According to r2SCAN+rVV10, the (10-14) surface of Ba2SeS in R-3m has an IP of 4.42 eV.
According to r2SCAN+U, the (010) face of monoclinic yttrium scandium molybdenum oxide Y₁₅ScMo₁₆O₄₈ in Cm has an IP of 3.17 eV.
At the r²SCAN level, the (011) face of orthorhombic barium tin sulfide BaSnS₃ in Pnma shows an IP of 5.63 eV.
At the r2SCAN+rVV10 level, the (100) surface of CdAs2 in Pna21 shows an IP of 4.79 eV.
At the r2SCAN+rVV10 level, the (100) face of orthorhombic Sb(TeO₃)Cl in Pnma shows an IP of 6.62 eV.
At the r2SCAN+rVV10 level, the (110) face of orthorhombic CdIn₂GeN₄ in Pmn2₁ shows an IP of 5.32 eV.
At the r²SCAN level, the (001) face of orthorhombic Zn₂GeAs₄ in Pnma shows an IP of 5.06 eV.
At the r²SCAN level, the (112̄) face of monoclinic CuAs₂O₆ in C2/m shows an IP of 6.99 eV.
At the r²SCAN level, the (001) surface of K2Nb3F9 in P-1 shows an IP of 3.95 eV.
At the r²SCAN level, the (10-2) surface of GdTa3O9 in P21/m shows an IP of 7.06 eV.
According to r²SCAN, the (010) face of ferberite (iron(II) tungstate) in P2/c has an IP of 4.46 eV.
According to r²SCAN, the (110) face of orthorhombic calcium gallate in Pna2₁ has an IP of 6.08 eV.
At the r2SCAN+rVV10 level, the (20-1) surface of Tl2Cu2Hf3Se8 in C2/m shows an IP of 4.32 eV.
At the r2SCAN+rVV10 level, the (001) face of tetragonal silver mercury indium selenide AgHg₂InSe₄ in I4̄2m shows an IP of 5.52 eV.
According to r2SCAN+rVV10, the (101̄0) face of trigonal Mg₄Sb₂O₉ in P3̄c1 has an IP of 6.24 eV.
At the r²SCAN level, the (11-1) surface of NaInSi2O6 in C2/c shows an IP of 6.49 eV.
According to r²SCAN, the (101̄2) face of hexagonal barium silver phosphide BaAgP in P6₃/mmc has an IP of 3.05 eV.
According to r²SCAN, the (110) face of tetragonal zinc cyanamide in I4̄2d has an IP of 6.32 eV.
According to r²SCAN, the (101̄) face of monoclinic copper tantalum oxide Cu₂Ta₄O₁₁ in C2/c has an IP of 5.11 eV.
At the r2SCAN+rVV10 level, the (021) face of orthorhombic strontium lead sulfide SrPb₃S₄ in Cmmm shows an IP of 4.45 eV.
At the r2SCAN+rVV10 level, the (012) face of orthorhombic ordered Ga₀.₅Al₀.₅As₀.₅P₀.₅ in I2₁2₁2₁ shows an IP of 5.60 eV.
At the r2SCAN+rVV10 level, the (010) face of monoclinic Ag₂HgGeS₄ in Pc shows an IP of 5.94 eV.
At the r²SCAN level, the (110) face of tetragonal thallium gallium telluride in I4/mcm shows an IP of 4.60 eV.
According to r²SCAN, the (110) face of orthorhombic Pr₂Ti₃O₈I₂ in Pbcn (remark: 4f levels left out) has an IP of 6.53 eV.
According to r2SCAN+rVV10, the (10-12) surface of Sn3Te2Se in P-3m1 has an IP of 4.15 eV.
At the r²SCAN level, the (022̄1) face of rhombohedral silver gold sulfide Ag₃AuS₂ in R3̄m shows an IP of 5.71 eV.
According to r²SCAN, the (20-1) surface of Zn3Al2S6 in C2 has an IP of 6.03 eV.
At the r2SCAN+rVV10 level, the (0001) face of rhombohedral terbium monobromide in R3̄m (remark: 4f levels left out) shows an IP of 4.72 eV.
At the r²SCAN level, the (110) face of monoclinic Mg₇Si₈O₂₂(O₂) in C2/m shows an IP of 7.76 eV.
According to r²SCAN, the (103) face of tetragonal barium magnesium fluoride Ba₂MgF₆ in I4/mmm has an IP of 8.01 eV.
According to r²SCAN, the (110) face of tetragonal ordered HgSe₀.₅S₀.₅ in P4̄m2 has an IP of 5.60 eV.
At the r2SCAN+rVV10 level, the (0001) face of hexagonal boron monosulfide in P6₃/mmc shows an IP of 5.81 eV.